First-principles data

HISS run on KInSbH [R3m], (11-20) surface plane, thickness t = 11.3 Å (remark: doubtful: it includes the strain energy of another functional's geometry) finished: specific surface energy = 0.4 J/m^2
DFT (r2SCAN) run on W2Al5 [P4/mbm], neutral v_W center, simulation box of 42 atoms finished: N(E) within ~0.4 eV of E_F = 0.400 states/eV per atom
BEEF-vdW run on ZrVCu2Ga4 [P4mm] finished: calculated band-gap energy = 0.0 eV
DFT (LDA) run on RhCu8 [I4/mmm] finished: N(E) within ~0.2 eV of E_F = 0.422 states/eV per atom